DFT results

- TiO<sub>2</sub>:La (rutile, 4 La_Ti + 2 V_O in 8 f.u.), lowest arrangement found, stress-free, space group Cc, the ideal rutile cell's axes a ≤ b: GGA-PBEsol (remark: the same calculation in r2SCAN+rVV10 missed its lab check; the rutile cell is probably only metastable; the rutile cell is partly reconstructed; undoped rutile TiO2 comes out much too soft) soft-mode frequency ω<sub>s</sub> in the a direction 122 cm-1, ω<sub>soft</sub> (E ∥ b) 122 cm-1, wavenumber of the soft transverse optical phonon polarised along c 141 cm-1, Δε<sub>soft</sub>/ε<sub>ion</sub> along a 0.16, soft-mode fraction of the ionic dielectric tensor component ε<sub>ion</sub>,bb 0.16, Δε<sub>soft</sub>/ε<sub>ion</sub> along c 0.19
- rutile TiO<sub>2</sub> with 2 Ti replaced by Sc and 1 oxygen vacancy in a supercell of 8 formula units, lowest arrangement found, (110) film clamped to the lattice of SnO2, space group Cm, the ideal rutile cell's axes a ≤ b: LDA (remark: the same calculation in r2SCAN+rVV10 missed its lab check; for one orientation of the dopants; r2SCAN+rVV10 missed a lab check of how strain shifts anatase's soft mode; undoped rutile TiO2 comes out much too soft) soft-mode frequency ω<sub>s</sub> in the a direction 124 cm-1, ω<sub>soft</sub> (E ∥ b) 148 cm-1, wavenumber of the soft transverse optical phonon polarised along c 91 cm-1, Δε<sub>soft</sub>/ε<sub>ion</sub> along a 0.16, soft-mode fraction of the ionic dielectric tensor component ε<sub>ion</sub>,bb 0.21, Δε<sub>soft</sub>/ε<sub>ion</sub> along c 0.23